r²SCAN predicts that Tc3Li6N6HF2 (#193) (species: H2O) has an energy liberated on incorporation of H2O of 1.97 eV per molecule and a H2O uptake by weight in the first reaction step of 3.5 %.